Simulation summary

According to LAK on r2SCAN geometries, an O atom (bonded to 1 In and 3 Zn; 3.91 Å from the defect) at an O vacancy (charge +2; the missing O was bonded to 1 Ga and 3 Zn; nearest metals Ga at 1.8 Å, Zn at 2.0 Å, Zn at 2.3 Å, Zn at 2.5 Å and Ga at 2.9 Å) in amorphous 1:1:4 indium-gallium-zinc oxide (remark: such values missed their lab check; a learned potential made the glass) has a ¹⁷O NMR quadrupolar coupling parameter C_Q of 2.16 MHz.